According to r2SCAN meta-GGA, Cd3SeTe2 (space group Imm2) ((010) biaxial strain, ε = -0.75%) has a hole mass (harmonic mean over directions) of 0.216 m_e, an energy relative to the unstrained cell of 0.975 meV/atom and a mean in-plane stress, positive in tension of -0.519 GPa.
According to SCAN, Al3BAs4 (space group R3m) has a hole mass (harmonic mean over directions) of 0.227 m_e.
At the DFT (PBEsol) level, pyrite-type SnO2 (space group Pa-3) (-2% biaxial strain in the (111) plane) (remark: doubtful) shows a hole mass (harmonic mean over directions) of 2.629 m_e.
According to DFT (PBEsol), SiGe5N8 (space group Pm) (+1.5% biaxial strain in the (001) plane) (remark: doubtful) has a hole mass (harmonic mean over directions) of 1.454 m_e.